First-principles data

the reaction Ni(CH2CHCH)(Cp)* → Ni(Cp)* + CH2CHCH* on Al-terminated Ni2Al3(10-11)
functional: rev-vdW-DF2
dTS(Ni-C), breaking bond: 2.57 Å
abs(ν_imag) at the TS, rigid slab: 80 cm⁻¹
q_Bader(ads) at the TS: -3.29 e
ΔE_ZPE‡ for the forward reaction: -0.02 eV